Computed values

DFT-LDA run on monoclinic HfS6Zr (Pm, monoclinic) (remark: doubtful: it includes the strain energy of another functional's geometry) finished: HfS3–ZrS3 mixing energy (P21/m endmembers as reference) = 0.324 meV/atom